DFT results

Task: estimate the DFT-r2SCAN result for YSc2InN4 (space group P2/m) (-0.5% [001] uniaxial strain).
Answer: electron band mass 0.33 m₀

Task: estimate the DFT (LDA) result for MgSnO2 (space group Pmm2) (ordered, space group Pmm2, 75% unlike pairs).
Answer: calculated VBM–CBM gap 1.31 eV

Task: estimate the PET-OMat-S (machine-learned potential) result for a 2D sheet of GeBi2Se2Te2.
Answer: lowest optical phonon frequency at Γ (imaginary shown as negative) 21.86 1/cm

Q: What does DFT-r2SCAN give for Ba3Sn2O7 (space group I4/mmm)?
A: The cell volume per atom is 15.5 Å³/atom.

Task: estimate the GW (G0W0 from PBE) result for ScTaO4 (space group P-4m2).
Answer: calculated direct band gap 4.413 eV

Task: estimate the SevenNet-0 (machine-learned potential) result for Li2NbSe2 (space group Fmm2).
Answer: E_form -0.72 eV/atom

Q: What does DFT-PBE give for CsInClBr (space group P4mm) (remark: doubtful)?
A: The direction-averaged hole mass mh (harmonic mean) is 1.306 m₀.

Q: What does rSCAN give for AuSb3 (space group P4/mmm) (remark: doubtful: it includes the strain energy of another functional's geometry)?
A: The E_form is 0.10 eV/atom.

Task: estimate the DFT-PBE result for H4NF-I (remark: doubtful).
Answer: direction-averaged hole mass mh (harmonic mean) 7.455 m₀

Task: estimate the WC result for Hf2GeSn (space group R3m).
Answer: calculated VBM–CBM gap 0.00 eV

Task: estimate the DFT-PBEsol result for TiSiO4 (space group F-43m) (6 GPa).
Answer: lattice constant a 7.785 Å, crystallographic density Dx 1.970 g cm⁻³, average nearest-neighbour interatomic distance 1.630 Å, shortest bond length from Ti to its first coordination sphere 1.768 Å, longest Ti bond length in the first coordination shell 1.768 Å and dilatation ΔV/V -4.594 %

Task: estimate the MACE-MPA-0 (machine-learned potential) result for gahnite (ZnAl2O4).
Answer: E_form -2.78 eV/atom
Measurements on ZnAl2O4 (Fd-3m) find a formation enthalpy of -2067 kJ/mol, or -3.06 eV/atom (cubic).